First-principles data

Au1 B1 Se2 (P3m1, No. 156) by r2SCAN meta-GGA (remark: without LO-TO splitting) -> highest zone-center phonon frequency 766 cm⁻¹
Rb2Au2Ti2PN3 (Fmm2) by PW91 -> volume 24.6 Å³ per atom
Co3 F8 Li4 O1 (Cm, No. 8), under biaxial strain of +2% in the (100) plane by r2SCAN meta-GGA -> volume 9.6 Å³ per atom
NaNO2 (Imm2), -1.6% uniaxial strain along [001] by BLYP+D3(BJ) (remark: without LO-TO splitting) -> highest zone-center phonon frequency 1268 cm⁻¹ [experimental value: unstrained NaNO2 (ferroelectric, Imm2): highest zone-centre phonon 1320 cm⁻¹ (298 K, nu1 internal mode, A1; only TO frequencies listed)]
ordered Ga0.2Al0.8Sb (Imm2, No. 44), under biaxial strain of +0.75% in the (100) plane by DFT (PBEsol) -> volume 29.5 Å³ per atom
Ga1 S1, free-standing 2D crystal, uniaxially strained in-plane by +0.5%, normal to a shortest lattice vector by PET-MAD-S 1.6 (machine-learned potential) -> lowest optical phonon at the zone centre (negative if imaginary) 69.17 cm⁻¹
ScInN2 (Pmn21), +2.4% uniaxial strain along [001] by B3PW91 -> calculated band gap 2.78 eV
LaZnFeO4 (R3m) by PET-OMat-S (machine-learned potential) -> lowest optical phonon at the zone centre (negative if imaginary) 86.74 cm⁻¹
MgZnSi2As4 (I-4), -2.4% uniaxial strain along [110] by r2SCAN meta-GGA (remark: doubtful) -> mean electron effective mass 0.27 electron masses
fluorite-type NiSi2 by CHGNet 0.3.0 (machine-learned potential) (remark: without LO-TO splitting) -> highest zone-center phonon frequency 57 cm⁻¹
Hf2 V1 Zr1 (Imm2, No. 44), under biaxial strain of +1% in the (001) plane by DFT (PBE) -> volume 20.7 Å³ per atom
CdSnSb2 (P3m1), +3% uniaxial strain along [0001] by DFT (PBEsol) -> lattice constant a 4.563 Å, lattice constant c 7.693 Å, density 5.683 g/cm³, mean distance to the nearest neighbour 2.795 Å, shortest distance from Cd to its first shell of neighbours 2.731 Å, longest distance from Cd to its first shell of neighbours 2.929 Å